[r2SCAN meta-GGA] H at the Σ7 (0001) twist grain boundary in hcp Ru, most stable interstitial site, one solute atom per 1.33 nm² (remark: this method missed its lab check): segregation energy from an interstitial site in bulk Ru (negative if bound) = -0.21 eV